{"formula": "SnCdSe2", "sg": "P4/mmm", "xc": "DFT (r2SCAN)", "calculated band gap [eV]": 0.00}
{"formula": "chalcopyrite cadmium silicon phosphide", "xc": "hybrid DFT (HSE06)", "mean electron mass [m_e]": 0.33}
{"formula": "beryllium silver tin telluride (BeAg₂SnTe₄)", "sg": "I4̄", "xc": "DFT-PBEsol", "mean electron mass [m_e]": 0.18}
{"formula": "magnesium orthosilicate", "sg": "I4₁/amd", "case": "Nb_Mg, 1 in 8", "xc": "DFT-PBEsol", "remark": "doubtful: the moment doesn't fit the electron count, so bands are partly filled on this k-mesh", "net spin moment of the cell [μB]": 2.716, "largest spin moment on one atom [μB]": 1.789}